First-principles data

Sr₂HfZrO₆ (Fm3̄m) by GGA-PBEsol → volume per atom 14.0 Å³/atom
TiSeTe, two-dimensional structure by r2SCAN meta-GGA (remark: doubtful) → EA 5.16 eV
InAlN₂ (R3̄m), -0.5% biaxial strain in the (0001) plane by GGA-PBEsol → volume per atom 10.3 Å³/atom
PtVSi (P6₃/mmc), -0.75% biaxial strain in the (0001) plane by CHGNet 0.3.0 (machine-learned potential) → volume per atom 14.0 Å³/atom
CdSn3O4 (P4mm) by PBE+D3 → electron band mass 0.93 m_0
Sn2Si3 (Cm), +2% biaxial strain in the (001) plane by GFN1-xTB (tight binding) → volume per atom 26.2 Å³/atom
W₂Ti (Fmmm) by GGA-PBE → theoretical density 14.22 g/cm³, mean nearest-neighbor separation 2.740 Å, length of lattice vector a 3.172 Å, b 4.531 Å, cell length c 13.51 Å, average nearest-neighbor distance at the 8-coordinate Ti site 2.766 Å
ZnSnPAs (I2₁2₁2₁) by GGA-PBE → length of lattice vector a 5.800 Å, b 5.830 Å, cell length c 11.70 Å, theoretical density 4.868 g/cm³, mean nearest-neighbor separation 2.469 Å